First-principles data

An O atom (bonded to 1 Ga and 2 Zn at 1.78 to 1.92 Å) in amorphous InGaZnO4 (cooled at 270 K/ps) (defect-free, quenched sample 1) was studied in HSE06 on r²SCAN geometries (remark: such values missed their lab check; a learned potential made the glass), where its oxygen-17 quadrupolar coupling C_Q equals -5.13 MHz.